Calculated properties

hydroxylated monoclinic HfO2(-111), with 2.3 terminal OH and 2.3 bridging OH per nm², B atom (in B2H6; bonded to 4 H) of reacted B2H6 (rearranged), coverage 0.76 per nm² by PBEsol ΔSCF on r2SCAN+rVV10 geometries (remark: its lab check passed, but had no case like this; other products may be lower) → B 1s core-level binding energy (CLBE, from the surface's pre-adsorption vacuum level, aligned to one measured peak) 193.99 eV
bare RuAl(110) surface, surface Ru atom (bonded to H, 6 Al and 4 Ru; level with the adsorbate-free surface's top heavy atom; one of 2 alike) beside intact adsorbed HNEt2, coverage 1.00 per nm² by r2SCAN+rVV10 → r(Ru-H) 2.01 Å, shortest Ru-Al bond distance 2.56 Å, d_max(Ru–Al) 2.59 Å, d_min(Ru–Ru) 2.97 Å, longest Ru–Ru bond 2.98 Å
amorphous In-Ga-Zn oxide (In:Ga:Zn = 3:1:1), O atom (bonded to 3 In and 1 Ga; 3.00 Å from the defect) at interstitial H (charge -1; as a hydroxyl; nearest metals In at 2.4 Å, In at 2.5 Å, In at 2.9 Å, Ga at 2.9 Å and Ga at 3.3 Å) by LAK on r2SCAN geometries (remark: such values missed their lab check; a learned potential made the glass; metals trap two of the electrons, and in HSE06 such forms are almost never as stable as charge +1) → ¹⁷O quadrupolar coupling constant C_Q -2.10 MHz
3C-CSi (space group F-43m, No. 216), Fe_{i} by r2SCAN → closest iron–silicon distance, charge state +2 2.08 Å, closest iron–silicon distance, charge state +1 2.07 Å, closest iron–carbon distance, charge state 0 1.85 Å